DFT results

LDA run on ordered Hf₀.₅Ti₁.₅Sn (P-3m1, trigonal), 57% unlike-species pairs, P-3m1 ordering (remark: doubtful: it includes the strain energy of another functional's geometry) finished: energy relative to the P-6m2 ordering = -82.15 meV atom⁻¹
r2SCAN run on Li₂Ba₂AsBi (Pmma, orthorhombic) finished: energy relative to the P-6m2 ordering = 1.502 meV atom⁻¹
MS0 run on Na₂TaVS₄ (P-6, hexagonal) finished: energy relative to the P-6m2 ordering = -6.896 meV atom⁻¹
PBEsol run on ordered CaCuAs₀.₅Sb₀.₅ (Pmmn, orthorhombic) finished: energy relative to the P-6m2 ordering = -12.90 meV atom⁻¹
PBEsol run on AgAuIn4 (Ama2) (remark: doubtful: the cells may differ in a second way, such as a distortion that only some of them made, so their differences needn't come from the stated change) finished: energy relative to the P-6m2 ordering = -7.508 meV atom⁻¹
r2SCAN-L run on HfNbCS (P3m1, trigonal) (remark: doubtful: it includes the strain energy of another functional's geometry) finished: energy relative to the P-6m2 ordering = 2.914 meV atom⁻¹
LDA run on Zr3CN2 (P-3m1) (remark: doubtful: it includes the strain energy of another functional's geometry) finished: energy relative to the P-6m2 ordering = -0.391 meV atom⁻¹
HSE06 run on Sr4PdCuZn2 (P-6) (remark: doubtful: it includes the strain energy of another functional's geometry) finished: energy relative to the P-6m2 ordering = 1.477 meV atom⁻¹